Formula & Symmetry & Case & Functional & Electron affinity [eV] \\
\hline
monoclinic Si & P2_1/m & (100) facet, 14.2 Å film with H-terminated surfaces & WC & 4.14 \\
ZrTi3Se8 & - & sheet & hybrid DFT (HSE06) & 5.19 \\